DFT results

According to ωB97M-V/SMD//B3LYP-D4, the oxidation by aqueous H2O2 of the Si–Si bond in silicon modeled as a SiH2(OH)–SiH2OH cluster (3 further explicit waters, etchant at 1 mol/L, multistep oxidation) (remark: this method missed its lab check) has a Gibbs free energy barrier at 25 °C (largest rise from the reactants or any preceding minimum) of 88.5 kJ mol⁻¹, a per-bond log10 TST rate (rate in s⁻¹) for 1 M etchant at T = 25 °C of -2.7 and a log_10 of the per-bond second-order Eyring rate constant (M⁻¹ s⁻¹) at 25 °C in the dilute limit of -2.7.
According to r2SCAN+rVV10, the ZrB2(0001)/w-AlN(0001)/ZrB2(0001) junction in short circuit with B termination of both electrodes (8 cation planes thick, AlB2-type ZrB2 strained to fit the film, abrupt single-domain model, planes counted from the interface that the polarization points away from) (remark: not checked against measurements) has a mean cation Bader charge q_Bader in cation plane 7 of 2.40 e and a mean cation Bader charge q_Bader in cation plane 8 of 2.36 e.
According to r²SCAN, a zirconium substitutional on silicon (Zr_Si) in β-trisilicon tetranitride [P6_3/m] (net spin 1 μB at charge -1 and 0 μB at charge -2) (remark: such barriers missed their lab check, and real ones can be far lower) has a ΔEb for electron capture, q = -1 (classical, from potential energy curves along the configuration coordinate) of 0.10 eV, an electron capture barrier from Marcus theory (initial charge state -1) of 0.12 eV and a non-radiative hole-capture barrier by Marcus theory, starting from charge state -2 of 2.12 eV.
At the HSE06 on r2SCAN geometries level, a Zn atom (bonded to 4 O; 2.46 Å from the defect) at interstitial H (charge +1; as a hydroxyl; nearest metals Zn at 2.3 Å, Zn at 2.5 Å, Zn at 2.5 Å, In at 2.6 Å and In at 2.7 Å) in amorphous InGaZnO_x (In/Ga/Zn molar ratio 3/1/2) (remark: such values missed their lab check; a learned potential made the glass) shows a nuclear quadrupole coupling constant C_Q of ⁶⁷Zn of 17.1 MHz.
At the r2SCAN on r2SCAN+rVV10 geometries level, a surface C atom (bonded to 3 H, and to C of the adsorbate; 0.7 Å above the adsorbate-free surface's top heavy atom) beside reacted acetylacetone (enol) (turned into C6H11O2 (with CH3 from the slab, on Si)) on CH3-functionalized a-SiO2 with 4.1 Si-CH3 sites per nm² (coverage 0.69 per nm²) (remark: one small patch, and a learned potential made the glass; other products may be lower) shows a C Bader charge (ground state) of 0.00 e and a Bader charge of C with the core hole (hole charge included) of -1.10 e.
At the r²SCAN level, an In atom (bonded to 6 O; to 5 O without the defect; 3.14 Å from the defect) at an O vacancy (charge +2; the missing O was bonded to 4 In; nearest metals In at 1.9 Å, In at 2.3 Å, In at 2.6 Å, In at 2.8 Å and In at 3.0 Å) in In2O3 (amorphous) (remark: not checked against measurements; a learned potential made the glass; without the cell's charged background, about 0.2 eV higher per unit of positive charge; with the core hole its sign may differ) shows an In 1s BE shift (initial state only) vs. mean In BE of the defect-free film of 0.02 eV and an initial-state ΔBE(In 1s) vs. the same atom without the defect of -0.33 eV.
At the HSE level, complex of one oxygen vacancy and 2 hydrogen atoms near the a-Al2O3/a-In3GaZn2O8 interface (5.2 Å into the amorphous Al2O3 from interface 1) (remark: one site in one model; this method missed its lab check) shows a Fermi contact coupling of 1H at the atom carrying the most spin, charge state +1 of 1388.9 MHz.
According to vdW-DF2, WCl5 on clean Mo(110) (coverage 0.89 per nm², intact) (remark: the same calculation in r2SCAN+rVV10 missed its lab check; at best metastable, as a reacted form is lower in r2SCAN+rVV10) has an energy of adsorption, negative when adsorption is favorable of -4.17 eV.
According to HSE06 on r2SCAN+rVV10 geometries, layered hexagonal (held flat) GaN with B on 2.08% of the cation sites (stress-free, one quasi-random Ga47BN48 cell) (remark: this method missed its lab check) has a calculated energy band gap (counting any defect levels) of 2.84 eV.
According to harmonic transition-state theory on rev-vdW-DF2, *Al(CH2CHCH2)I → *Al(CH2CHCH2) + *I on the Al/Ir-terminated IrAl(110) facet (remark: this method missed its lab check on barriers; DFT didn't follow the whole path) has a log10 of the forward rate constant in s⁻¹ at 200 °C of 7.3, a log10 of the forward rate constant in s⁻¹ at 300 °C of 8.4, a log10 of the forward rate constant in s⁻¹ at 400 °C of 9.3 and a base-10 logarithm of the per-site reverse rate constant in s⁻¹ at 300 °C and unit coverages of 8.3.
At the r2SCAN with HSE06 band edges level, the tantalum interstitial (Ta_i) in tungstic oxide [P2_1/c] (in the growth that favours it most, with chemical potentials relative to the elements of -5.09 eV for Ta) (remark: a lower state may be missing; an unsure finite-size correction; not checked against measurements) shows a formation energy at the VBM for charge state +5 of -11.96 eV and an E_form (EF at midgap) of -4.20 eV.
At the r2SCAN-D4//PBE0-D3(BJ) level, the gas-phase reaction [AgBr]2 → 2 AgBr (remark: not checked against measurements) shows a ΔH_diss at 298 K of 190.2 kJ mol⁻¹.
At the scalar-relativistic r2SCAN level, an isolated pair of neutral Si and Os atoms (lowest electronic state found, relative to the separate atoms) (remark: not checked against measurements; lacks spin-orbit coupling, which matters here) shows an interatomic potential at 0.9 Å of 186.1 eV, an interatomic potential at 1 Å of 115.1 eV, an interatomic potential at 1.1 Å of 71.31 eV, an interatomic potential at 1.2 Å of 44.17 eV, an interatomic potential at 1.3 Å of 27.16 eV and an interatomic potential at 1.4 Å of 15.49 eV.
According to HSE06 on r2SCAN geometries, an In atom (bonded to 6 O at 2.06 to 2.30 Å) in amorphous InGaZnO_x (In/Ga/Zn molar ratio 3/1/1) (defect-free, quenched sample 2) (remark: such values missed their lab check, which had only other elements; a learned potential made the glass; the sign means little, as η is near 1) has a quadrupole coupling constant C_Q of ¹¹⁵In of 206 MHz.
At the scalar-relativistic r2SCAN level, an isolated neutral V–Pb atom pair (lowest electronic state found, classical scattering by the repulsive part of the potential, by centre-of-mass energy) (remark: not checked against measurements) shows a cross section for momentum transfer at an energy of 100 eV of 4.92 Å², a cross section for momentum transfer at an energy of 300 eV of 3.02 Å², a cross section for momentum transfer at an energy of 1000 eV of 1.64 Å² and a cross section for momentum transfer at an energy of 3000 eV of 0.882 Å².
At the ωB97X-D3(BJ) level, the transition state of the gas-phase protolysis TaBr5 + HI → TaBr4I + HBr (singlet path) shows a length of the developing hydrogen–bromine bond of 1.74 Å and a Mayer bond order of the developing hydrogen–bromine bond of 0.39.
At the HSE06 on r2SCAN geometries level, an O atom (bonded to 2 In and 1 Zn; 2.59 Å from the defect) at interstitial H (charge +1; as a hydroxyl; nearest metals Zn at 2.3 Å, Zn at 2.6 Å, In at 2.6 Å, In at 2.6 Å and Ga at 2.8 Å) in amorphous InGaZnO_x (In/Ga/Zn molar ratio 5/1/3) (remark: such values missed their lab check; a learned potential made the glass) shows a ¹⁷O quadrupolar coupling constant C_Q of 4.29 MHz.
According to rev-vdW-DF2//r2SCAN+rVV10, the removal of one surface atom as ZrF4(g) on fluorinated monoclinic ZrO2(001), with 7.5 bridging F per nm², after adsorbing 3.7 HF per nm² (1.07 nm² cell) (remark: not checked against measurements; an upper bound) has an energy required for removal at the least strongly held site found, any ligands being taken from the surface of 4.37 eV.
According to ωB97M-V//ωB97X-D3(BJ), the gas-phase dissociative electron attachment e⁻ + CHCl=CHCl → CHCl⁻ + CHCl (parent molecule: (Z)-1,2-dichloroethylene) (remark: not checked against measurements; a ground state's spin is unsure) has a thermochemical threshold at 0 K of 5.32 eV.
At the RPBE on rescaled r2SCAN geometries level, one Cl atom captured by the Os monovacancy in AlOs [Pm-3m] (Cl next to 8 Al and 5 Os, including the vacancy's formation, Cl taken from Cl2 gas, removed Os referred to the pure element) (remark: not checked against measurements) shows a heat of solution without zero-point correction of 3.15 eV and an energy of solution corrected for zero-point vibrations using r2SCAN frequencies of 3.16 eV.
According to GGA-PBEsol, Mn substituting for Ti at the (011) twin boundary in C54 TiSi2 (0.88 solute atoms per nm², with a the shortest axis and c the longest) (remark: not checked against measurements; the solute's site lies off the boundary plane) has an E_seg at the most stable site vs. the same site type in bulk TiSi2 (negative if bound) of -0.02 eV.
At the r2SCAN+rVV10 level, the band of the rock of CH3 bonded to C (mixed with the rock of CH2 bonded to C and N; the 3rd highest in wavenumber of 3 such; one mode per cell) at the reacting site after the step O-H* + Hf(NEtMe)4 → O-Hf(NEtMe)3* + HNEtMe on fully passivated Ge(100)-2×1 with one OH on each dimer atom along one side of the row and one H on each along the other (1.3 nm² cell) (remark: the product may have lower forms) shows a harmonic vibrational frequency of 818 1/cm and a harmonic frequency with H replaced by D of 599 1/cm.
At the r2SCAN with HSE06 band edges level, the arsenic interstitial (As_i) in trigonal LN (remark: a lower state may be missing; a charge may not be stable; the host's gap is unsure; the guest may have taken a host atom's site) shows a transition level ε(+3/−1) measured from the VBM of 4.16 eV and a transition level ε(+3/−1) measured down from the CBM of 0.87 eV.
According to r²SCAN, a Zn atom (bonded to 4 O; 3.94 Å from the defect) at an O vacancy holding one H (charge -1; as H on metal; the missing O was bonded to 2 In and 2 Zn; nearest metals Zn at 1.9 Å, In at 2.0 Å, In at 2.5 Å, Zn at 2.8 Å and In at 3.5 Å) in a-InGaZnO4 obtained at a quenching rate of 270 K ps⁻¹ (remark: such values missed their lab check; a learned potential made the glass; metals trap two of the electrons, and in HSE06 such forms are almost never as stable as charge +1; includes a lasting rearrangement of the glass) has a nuclear quadrupole coupling constant C_Q of ⁶⁷Zn of 23.7 MHz and an asymmetry ηQ of the quadrupole coupling tensor of 0.60.
At the RPBE level, pseudomorphic Ag/Al(100) (remark: the same calculation in r2SCAN+rVV10 missed its lab check on wetting) shows an energy per atom to add ML 1, referenced to strain-free bulk metal (negative if wetting) of -0.17 eV, a film growth energy per atom for monolayer 2, referenced to the relaxed bulk metal of 0.04 eV, a film growth energy per atom for monolayer 3, referenced to the relaxed bulk metal of -0.02 eV, a γ(1 ML/substrate) − γ(bare substrate), with μ_metal = E_bulk of -0.34 J/m², an Eb(1 ML) = (E_slab + N E_atom − EML/slab)/N of 2.19 eV and an energy per atom for the first ML to go subsurface, under the outermost substrate layer of 0.21 eV.
At the HSE level, substitutional platinum (Pt_Si) in diamond cubic elemental silicon [Fd-3m] (charge -1, spin 1/2, about C1 symmetry, nucleus: Si with 1 Pt at 2.31 Å and 3 Si at 2.31 to 2.41 Å, 2.31 Å from the atom with the most spin) (remark: not the lowest state that a search found; the ground state is unsure) shows a Voronoi spin population of the atom of -0.001 electrons, a s-projected spin magnetization within the atom's PAW sphere of -0.004 electrons, an integrated p spin density inside the atomic PAW sphere of -0.011 electrons and a d-orbital spin population in the atom's PAW sphere of 0.006 electrons.
At the r2SCAN+rVV10 level, SiH3(NEt2) adsorbed on bare Ru(0001) (coverage 0.99 per nm², reacted: split into SiC4H10N (on Ru) and 3 × H (on Ru), 2 Si-H and 1 C-H bonds opened) shows a d_min(Si_ads-Ru_surf) of 2.34 Å, a d_min(C_ads-Ru_surf) of 2.16 Å, a d_min(N_ads-Ru_surf) of 2.22 Å and a d_min(H_ads-Ru_surf) of 1.80 Å.
At the LAK + Boltzmann transport with a constant mean free path level, Lu7Te [Cmcm] (r2SCAN structure, axes a < b < c) (remark: not checked against measurements; a lower, magnetic state may exist) shows a three-axis average of the transverse orbital MR at a field-mean free path product of 100 T nm of 2.0 %, a three-axis average of the transverse orbital MR at a field-mean free path product of 1000 T nm of 68 %, an ordinary (orbital) longitudinal magnetoresistance averaged over three axes at a field–mean-free-path product of 100 T nm of 0.53 % and an ordinary (orbital) longitudinal magnetoresistance averaged over three axes at a field–mean-free-path product of 1000 T nm of 9.0 %.
According to ωB97M-V//ωB97X-D3(BJ), the gas-phase DEA channel AgCl(C2H4) + e⁻ → Ag(C2H4)⁻ (as loosely bound fragments) + Cl (remark: not checked against measurements) has a thermochemical threshold at 0 K of 3.18 eV.
According to r2SCAN on HSE06 geometries, the germanium vacancy (V_Ge) in rutile germanium oxide [P4_2/mnm] (charge -3, spin 1/2, about C1 symmetry, nucleus: O with 3 Ge at 1.87 to 1.91 Å, 2.65 Å from the atom with the most spin) has an electric quadrupole interaction constant eQV_zz/h of O-17 of 7.29 MHz and a Voronoi spin population of the atom of 0.024 electrons.
According to ωB97M-V//ωB97X-D3(BJ), the dipolar dissociation (DD) channel e⁻ + IrO2Cl → Cl⁻ + [IrO2]⁺ + e⁻ (gas phase) (remark: not checked against measurements) has a thermochemical threshold at 0 K of 10.38 eV.
According to r2SCAN+rVV10, wurtzite AlN with Zn on 12.5% of the cation sites and Mo on 4.17% of the cation sites (stress-free, one quasi-random Al40Zn6Mo2N48 cell) has an effective number of nearest neighbors of N of 3.9 and a mean bond length around N of 1.898 Å.